{"formula": "hydroxylated m-ZrO2(-111), bridging OH coverage 4.5 nm⁻²", "case": "reaction [C4H10O3P]H* + Hf(NMe2)4 → [C4H10O3P]Hf(NMe2)3* + HNMe2 (Hf(NMe2)4 = tetrakis(dimethylamido)hafnium) at a full inhibitor layer of butylphosphonic acid (bound by BuPO3H2 + OH* → PC4H10O3* + H2O; 4.5 per nm²), less one molecule per cell,, A = 1.33 nm², P = 10 Pa", "xc": "transition-state theory on optB88-vdW//r²SCAN+rVV10", "remark": "not checked against measurements; from a constrained structure, not a true saddle; the reference layer relaxed to a lower form; the top may be a constrained point on the way into the layer; with estimated vibrations", "activation energy for reaction out of the adsorbed state from the Arrhenius equation at 250 °C [eV]": 0.08, "log10(k/s⁻¹) from the adsorbed state at 250 °C": 6.3, "log10 of the reactive sticking probability at 250 °C": -2.8}
{"formula": "amorphous Al2O3 with 7.2 OH/nm²", "case": "reaction Mo(MeCp)(CO)2(NO) → Mo(MeCp)(CO)(NO)* + CO (Mo(MeCp)(CO)2(NO) = dicarbonyl(methylcyclopentadienyl)(nitrosyl)molybdenum) at a full inhibitor layer of (dimethylamino)trimethylsilane (bound by SiMe3(NMe2) + H* → SiC3H9* + C2H7N; 2.7 per nm²), less one molecule per cell,, A = 1.11 nm², P = 10 Pa", "xc": "transition-state theory on HSE06-D3(BJ)//r²SCAN+rVV10", "remark": "not checked against measurements; from a constrained structure, not a true saddle; one patch of a glass that a learned potential made; the slab has a lower form; the true top may be higher; with estimated vibrations", "activation energy for reaction out of the adsorbed state from the Arrhenius equation at 250 °C [eV]": 0.90, "log10(k/s⁻¹) from the adsorbed state at 250 °C": 4.4, "log10(k_−1/s⁻¹) for the reverse step at 250 °C": 5.4, "log10 of the reactive sticking probability at 250 °C": -6.8}
{"formula": "clean Cu(111)", "case": "reaction [I]* + HfCl4 → Cl* + [I]HfCl3 at a full inhibitor layer of iodoethane (bound by EtI → C2H5* + I*; 2.7 per nm²), A = 1.48 nm², P = 10 Pa", "xc": "transition-state theory on rev-vdW-DF2//r²SCAN+rVV10", "remark": "not checked against measurements; from a constrained structure, not a true saddle; the products lie above the transition state; the top may be a constrained point on the way into the layer; with estimated vibrations", "activation energy for reaction out of the adsorbed state from the Arrhenius equation at 250 °C [eV]": 0.22, "log10(k/s⁻¹) from the adsorbed state at 250 °C": 10.3, "log10 of the reactive sticking probability at 250 °C": -8.8}
{"formula": "amorphous HfO2 with 6.7 OH/nm²", "case": "reaction O-H* + Hf(NMe2)4 → O-Hf(NMe2)3* + HNMe2 (Hf(NMe2)4 = tetrakis(dimethylamido)hafnium) at a full inhibitor layer of butylphosphonic acid (bound by BuPO3H2 + OH* → PC4H10O3* + H2O; 3.3 per nm²), less one molecule per cell,, A = 1.19 nm², P = 10 Pa", "xc": "transition-state theory on ωB97M-V//r²SCAN+rVV10", "remark": "not checked against measurements; one patch of a glass that a learned potential made; with estimated vibrations", "activation energy for reaction out of the adsorbed state from the Arrhenius equation at 250 °C [eV]": 0.02, "log10(k/s⁻¹) from the adsorbed state at 250 °C": 8.4, "log10 of the reactive sticking probability at 250 °C": -0.6}
{"formula": "bare TiN(100)", "case": "reaction HfCp2Me2 → Hf(C5H5)Me2* + C5H5* (HfCp2Me2 = bis(cyclopentadienyl)dimethylhafnium), 1.16 nm² cell, gas at 10 Pa", "xc": "transition-state theory on r²SCAN+rVV10", "remark": "this method missed its lab check on sticking probabilities", "activation energy for reaction out of the adsorbed state from the Arrhenius equation at 250 °C [eV]": 1.26, "log10 of the prefactor of the reaction from the adsorbed state in s⁻¹ at 250 °C": 12.2, "log10(k/s⁻¹) from the adsorbed state at 250 °C": 0.0, "log10(k_−1/s⁻¹) for the reverse step at 250 °C": -1.1, "log10 of the site-normalized forward reaction rate in s⁻¹ at 250 °C, treating the reaction as irreversible": -5.3}
{"formula": "clean W(110)", "case": "reaction RuCp2 → C10H9Ru* + H* (by C-H scission; RuCp2 = bis(cyclopentadienyl)ruthenium), A = 1.13 nm², P = 10 Pa", "xc": "transition-state theory on r²SCAN+rVV10", "remark": "this method missed its lab check on sticking probabilities; crowded by its periodic images; the adsorbed molecule has a nearly broken bond; with estimated vibrations", "activation energy for reaction out of the adsorbed state from the Arrhenius equation at 250 °C [eV]": 0.06, "log10 of the prefactor of the reaction from the adsorbed state in s⁻¹ at 250 °C": 13.1, "log10(k/s⁻¹) from the adsorbed state at 250 °C": 12.5}
{"formula": "clean Ru(0001)", "case": "reaction HfCl4 → HfCl3* + Cl* at a full inhibitor layer of trimethoxy(propyl)silane (bound by Si(nPr)(OMe)3 → SiC6H15O3* + ½ H2; 1.9 per nm²), A = 1.57 nm², P = 10 Pa", "xc": "transition-state theory on rev-vdW-DF2//r²SCAN+rVV10", "remark": "not checked against measurements; from a constrained structure, not a true saddle; the inhibitors move aside, over an unknown barrier; the top may be a constrained point on the way into the layer; with estimated vibrations", "activation energy for reaction out of the adsorbed state from the Arrhenius equation at 250 °C [eV]": 0.84, "log10(k/s⁻¹) from the adsorbed state at 250 °C": 5.4, "log10(k_−1/s⁻¹) for the reverse step at 250 °C": -3.1, "log10 of the reactive sticking probability at 250 °C": -5.3}
{"formula": "amorphous TiO2 with 4.1 OH/nm²", "case": "reaction O-H* + Mo(MeCp)(CO)2(NO) → O-Mo(CO)2(NO)* + MeCpH (Mo(MeCp)(CO)2(NO) = dicarbonyl(methylcyclopentadienyl)(nitrosyl)molybdenum), A = 1.46 nm², P = 10 Pa", "xc": "transition-state theory on HSE06-D3(BJ)//r²SCAN+rVV10", "remark": "r2SCAN+rVV10 missed its lab check on sticking probabilities; one patch of a glass that a learned potential made", "activation energy for reaction out of the adsorbed state from the Arrhenius equation at 250 °C [eV]": 1.07, "log10(k/s⁻¹) from the adsorbed state at 250 °C": 2.5, "log10(k_−1/s⁻¹) for the reverse step at 250 °C": 8.6, "log10 of the reactive sticking probability at 250 °C": -6.3}
{"formula": "a-Si3N4 slab terminated by NH2 (4.3 nm⁻²) and NH (4.3 nm⁻²)", "case": "reaction [C2H3O2]* + WCl5 → Cl* + [C2H3O2]WCl4 at a full inhibitor layer of acetic acid (bound by AcOH + NH2* → C2H3O2* + NH3; 4.3 per nm²), A = 1.16 nm², P = 10 Pa", "xc": "transition-state theory on rev-vdW-DF2//r²SCAN+rVV10", "remark": "not checked against measurements; its edge-sharing tetrahedra may be unusually reactive; one patch of a glass that a learned potential made; the slab has a lower form; with estimated vibrations", "activation energy for reaction out of the adsorbed state from the Arrhenius equation at 400 °C [eV]": 1.28, "log10(k/s⁻¹) from the adsorbed state at 400 °C": 3.6, "log10 of the reactive sticking probability at 400 °C": -7.8}
{"formula": "clean Pt(111)", "case": "reaction MoCl5 → MoCl4* + Cl* at a full inhibitor layer of 3-hexyne (bound by hexyne → C6H9* + ½ H2; 3.0 per nm²), less one molecule per cell,, A = 1.67 nm², P = 10 Pa", "xc": "transition-state theory on optB88-vdW//r²SCAN+rVV10", "remark": "not checked against measurements; an unconfirmed saddle; with estimated vibrations", "activation energy for reaction out of the adsorbed state from the Arrhenius equation at 400 °C [eV]": 0.80, "log10(k/s⁻¹) from the adsorbed state at 400 °C": 7.2, "log10(k_−1/s⁻¹) for the reverse step at 400 °C": 10.1, "log10 of the site-normalized forward reaction rate in s⁻¹ at 400 °C, treating the reaction as irreversible": 4.1}
{"formula": "bare Si0.5Ge0.5(100), with buckled dimers (p(2×2))", "case": "reaction B2H6 → B2H5* + H*, 1.22 nm² cell, gas at 10 Pa", "xc": "transition-state theory on HSE06-D3(BJ)//r²SCAN+rVV10", "remark": "r2SCAN+rVV10 missed its lab check on sticking probabilities; a lower path may exist; one random arrangement of the alloy; other bonds change too", "activation energy for reaction out of the adsorbed state from the Arrhenius equation at 250 °C [eV]": 0.14, "log10(k/s⁻¹) from the adsorbed state at 250 °C": 10.3, "log10(k_−1/s⁻¹) for the reverse step at 250 °C": 1.8, "log10 of the site-normalized forward reaction rate in s⁻¹ at 250 °C, treating the reaction as irreversible": 3.6}
{"formula": "clean Mo(110)", "case": "reaction Mo(CO)6 → Mo(CO)5* + CO* at a full inhibitor layer of pyridine (bound by pyridine → C5H4N* + ½ H2; 4.6 per nm²), less one molecule per cell,, A = 1.54 nm², P = 10 Pa", "xc": "transition-state theory on optB88-vdW//r²SCAN+rVV10", "remark": "not checked against measurements; from a constrained structure, not a true saddle; the rate leaves out the wait in a deeper state, so may be far too fast; the top may be a constrained point on the way into the layer; with estimated vibrations", "activation energy for reaction out of the adsorbed state from the Arrhenius equation at 250 °C [eV]": 0.26, "log10(k/s⁻¹) from the adsorbed state at 250 °C": 8.3, "log10(k_−1/s⁻¹) for the reverse step at 250 °C": -2.7, "log10 of the reactive sticking probability at 250 °C": -3.7}
{"formula": "amorphous Ta2O5 with 4.7 OH/nm²", "case": "reaction O-H* + Mo(cht)(CO)3 → O-Mo(CO)3(cht·H)* (Mo(cht)(CO)3 = tricarbonyl(cycloheptatriene)molybdenum), A = 1.27 nm², P = 10 Pa", "xc": "transition-state theory on optB88-vdW//r²SCAN+rVV10", "remark": "r2SCAN+rVV10 missed its lab check on sticking probabilities; one patch of a glass that a learned potential made; the saddle may be that of another motion; the slab has a lower form; with estimated vibrations", "activation energy for reaction out of the adsorbed state from the Arrhenius equation at 250 °C [eV]": 1.28, "log10(k/s⁻¹) from the adsorbed state at 250 °C": 0.5, "log10(k_−1/s⁻¹) for the reverse step at 250 °C": 5.4, "log10 of the site-normalized forward reaction rate in s⁻¹ at 250 °C, treating the reaction as irreversible": -0.4}
{"formula": "methylated amorphous SiO2 (a model of SiOCH), with 2.8 Si-CH3 and 1.4 OH per nm²", "case": "reaction O-H* + Ru(tmm)(CO)3 → O-Ru(CO)3(tmm·H)* (Ru(tmm)(CO)3 = tricarbonyl(trimethylenemethane)ruthenium) at a full inhibitor layer of pivalic acid (bound by tBuCOOH + OH* → C5H9O2* + H2O; 0.7 per nm²), 1.45 nm² cell, gas at 10 Pa", "xc": "transition-state theory on r²SCAN+rVV10", "remark": "not checked against measurements; one patch of a glass that a learned potential made; the slab may have a lower form; with estimated vibrations", "activation energy for reaction out of the adsorbed state from the Arrhenius equation at 250 °C [eV]": 1.47, "log10 of the prefactor of the reaction from the adsorbed state in s⁻¹ at 250 °C": 13.1, "log10(k/s⁻¹) from the adsorbed state at 250 °C": -1.0, "log10(k_−1/s⁻¹) for the reverse step at 250 °C": 3.5, "log10 of the site-normalized forward reaction rate in s⁻¹ at 250 °C, treating the reaction as irreversible": -10.2}
{"formula": "native copper oxide modeled as Cu2O(100) with 5.6 bridging OH nm⁻²", "case": "reaction Ru(tmm)(CO)3 → Ru(tmm)(CO)2* + CO (Ru(tmm)(CO)3 = tricarbonyl(trimethylenemethane)ruthenium) at a full inhibitor layer of 3-hexyne (bound by hexyne + H* → C6H11*; 2.8 per nm²), A = 1.43 nm², P = 10 Pa", "xc": "transition-state theory on optB88-vdW//r²SCAN+rVV10", "remark": "not checked against measurements; a higher saddle may lie on the way; an unconfirmed saddle; with estimated vibrations", "activation energy for reaction out of the adsorbed state from the Arrhenius equation at 250 °C [eV]": 2.63, "log10(k/s⁻¹) from the adsorbed state at 250 °C": -12.9, "log10(k_−1/s⁻¹) for the reverse step at 250 °C": 13.0, "log10 of the reactive sticking probability at 250 °C": -25.2}
{"formula": "clean Co(0001)", "case": "reaction CoCp2 → C10H9Co* + H* (by C-H scission; CoCp2 = bis(cyclopentadienyl)cobalt) at a full inhibitor layer of (dimethylamino)trimethylsilane (bound by SiMe3(NMe2) → SiC5H14N* + ½ H2; 2.0 per nm²), A = 1.47 nm², P = 10 Pa", "xc": "transition-state theory on r²SCAN+rVV10", "remark": "not checked against measurements; the inhibitors move aside, over an unknown barrier; with estimated vibrations", "activation energy for reaction out of the adsorbed state from the Arrhenius equation at 250 °C [eV]": 0.54, "log10 of the prefactor of the reaction from the adsorbed state in s⁻¹ at 250 °C": 11.2, "log10(k/s⁻¹) from the adsorbed state at 250 °C": 6.0, "log10 of the reactive sticking probability at 250 °C": -4.7}
{"formula": "OH-terminated a-WO3 (4.1 OH/nm²) as a model for tungsten native oxide", "case": "reaction [C4H9S]* + MoCl5 → Cl* + [C4H9S]MoCl4 at a full inhibitor layer of butanethiol (bound by BuSH + OH* → C4H9S* + H2O; 4.1 per nm²), A = 1.46 nm², P = 10 Pa", "xc": "transition-state theory on rev-vdW-DF2//r²SCAN+rVV10", "remark": "not checked against measurements; a lower path may exist; an unconfirmed saddle; one patch of a glass that a learned potential made; with estimated vibrations", "activation energy for reaction out of the adsorbed state from the Arrhenius equation at 400 °C [eV]": 1.01, "log10(k/s⁻¹) from the adsorbed state at 400 °C": 4.9, "log10 of the reactive sticking probability at 400 °C": -8.6}